| formula | space group | system | theory | ionisation energy [eV] |
|---|---|---|---|---|
| YInGaN3 | - | (100) film, about 11 Å thick (on the ordered crystal's own axes) | DFT (PBEsol) | 5.8 |
| AlCuSeTe(010) | Cc | 12.2 Å thick film | WC | 5.1 |
| ScI3 | - | Y substituting for Sc in a sheet, 1 in 8 | AM05 | 6.1 |
| Ag₂GeS₄Sr(010) | Pmn2₁ | 13.0 Å thick film | r2SCAN+rVV10 | 5.8 |
| Sn4GeTe5 | R-3m | (11-20) surface, 4.4 Å film | DFT (LDA) | 4.6 |
| As₃BrHg₂(110) | C2/c | 12.1 Å thick film | TASK | 5.7 |
| C₃Ca₃Se(112̄0) | P6̄m2 | 4.0 Å thick film | TASK | 2.8 |
| HfS₆TiZr | - | two-dimensional crystal | r2SCAN+rVV10 | 6.5 |
| AgSbSn(110) | F4̄3m | 7.1 Å thick film | hybrid DFT (HSE06) | 4.4 |
| Hg₂S₂Te₃Zn₃(010) | Imm2 | 6.4 Å thick film | hybrid DFT (HSE06) | 5.2 |
| HKS(100) | Cmcm | 7.0 Å thick film | WC | 4.4 |
| VNbO4 | I41/a | (001) surface, 7.6 Å film | DFT (r2SCAN) | 5.1 |
| Ba2YO3F | P4/nmm | (100) surface, 4.3 Å film | TM | 3.8 |
| I₅KNa₄(100) | Immm | 4.6 Å thick film | DFT (r2SCAN) | 6.0 |
| Al₄AsGaP₄(010) | Cm | 5.8 Å thick film | HSEsol | 6.0 |
| AsGa₃In₂Sb₄(010) | Imm2 | 4.4 Å thick film | DFT (r2SCAN) | 4.9 |
| SeSi | Cmc2₁ | two-dimensional crystal, number of layers: 3 | rVV10 | 4.8 |
| La2LuScO6 | P-6m2 | (11-20) surface, 3.8 Å film | HISS | 6.5 |
| CaSiSr(110) | F4̄3m | 7.8 Å thick film | HSE12s | 3.3 |
| Ba₂S₃Sr(101̄0) | P3̄m1 | 7.6 Å thick film | DFT (PBEsol) | 4.8 |
| As₂Ga₅N₂P(112̄0) | R3m | 7.3 Å thick film | hybrid DFT (HSE06) | 5.6 |
| ScAlN2 | P3m1 | (11-20) surface, 8.3 Å film | mBEEF | 4.7 |
| defect wurtzite HC₂N₃(110) | - | 3.9 Å thick film | DFT (r2SCAN) | 6.6 |
| GeInTe₃ | - | two-dimensional crystal | DFT (PBEsol) | 5.2 |
| B₂GaP₂Sb(112̄0) | P3m1 | 3.6 Å thick film | hybrid DFT (HSE06) | 5.8 |
| GeO₄Sn(110) | I4₁md | 9.2 Å thick film | r2SCAN+D3(BJ) | 8.4 |
| GaI₅Na₄(100) | C2/m | 19.7 Å thick film | SCAN | 5.3 |
| cubic BaF2 | Fm-3m | (110) surface, 10.9 Å film | DFT (PBEsol) | 6.4 |
| CdO₆Sr₂Te(010) | C2/m | 5.7 Å thick film | hybrid DFT (HSE06) | 6.7 |
| HLuTe(112̄0) | P6̄m2 | 9.6 Å thick film | r2SCAN+D3(BJ)-ATM+SOC | 4.9 |
| S₃Sb₄Te₃ | P2/m | two-dimensional crystal, number of layers: 2 | TPSS | 4.9 |
| clinopyroxene CoGeO₃(001) | - | 4.9 Å thick film | hybrid DFT (HSE06) | 7.2 |